First-principles data

[r²SCAN] Hf2VN4 (C2/m): calculated energy band gap = 0.2 eV